We ran DFT (r2SCAN) on Be1 Cu2 Se4 Si1 (space group I-42m) (remark: signs depend on the cell's orientation) and found that its second-harmonic coefficient (d14) is -1.18 pm/V. When a tetragonal BaO2(110)/trigonal BeF2(10-10) junction is calculated with r²SCAN+rVV10, the work of separation is 0.73 J/m² and the shortest distance across is 1.58 Å. When Au4 Ge1 La1 (space group Cmcm) is calculated with DFT (r2SCAN), the field gradient's asymmetry (La) is 0.50. When the 197Au Mössbauer spectrum of Au1 Nb2 Sn1 (space group P4/mmm) is calculated with DFT (r2SCAN), the quadrupole splitting (Au) is -2.83 mm/s, the field gradient Vzz (Au) is -26.7 ×10²¹ V/m² and the field gradient's asymmetry (Au) is 0.00. We ran HSE06 with spin–orbit coupling on mobile holes (h⁺) in ytterbium hexaboride (YbB6) (space group Pm-3m) and found that its Seebeck coefficient at 600 K (doping 1e+18 per cm³) is -54 μV/K, its Seebeck coefficient at 600 K (doping 1e+19 per cm³) is -53 μV/K, its Seebeck coefficient at 600 K (doping 1e+20 per cm³) is -38 μV/K and its Seebeck coefficient at 600 K (doping 1e+21 per cm³) is 34 μV/K. When ZnFeIrO6 (space group P-31c) is calculated with r²SCAN+U, the field gradient Vzz (Ir) is -8.00 ×10²¹ V/m², the field gradient's asymmetry (Ir) is 0.66, the quadrupole coupling size (Ir) is 158 MHz and the highest NQR line (Ir) is 84.5 MHz. We ran r²SCAN with HSE06 band edges on a lanthanum atom occupying a barium lattice site in B6 Ba6 O18 Sr1 Zr1 (space group R-3) (under the most favorable growth conditions for the defect) and found that its formation energy with Fermi level at valence band top (charge +1) is -3.24 eV, its formation energy with Fermi level at valence band top (charge 0) is 1.70 eV, its formation energy with Fermi level at valence band top (charge -2) is 13.01 eV and its formation energy with Fermi level at valence band top (charge -3) is 19.36 eV. When Cd1 Mg1 Te2 (space group Pmn21) is calculated with r²SCAN+rVV10 and r²SCAN, the hole polaron mass is 0.73 m_e. When Bi1 Ca1 F1 Se2 (space group P4/nmm) is calculated with r²SCAN shifted to the HSE06 gap with spin–orbit coupling, the onset of direct absorption at 10 per μm is 1.15 eV. We ran DFT (r2SCAN) on Cu1 Ir1 Zr4 (space group I422) and found that its field gradient Vzz (Ir) is -9.59 ×10²¹ V/m² and its field gradient's asymmetry (Ir) is 0.00. We ran r²SCAN+rVV10 on P63/mmc AuSn(10-11) on P41212 SiO2(001) and found that its shortest distance across is 2.74 Å and its interface dipole is 0.32 eV. When Cl4 Cu2 K1 (space group Fddd) is calculated with hybrid DFT (HSE06), the calculated band gap is 0.2 eV.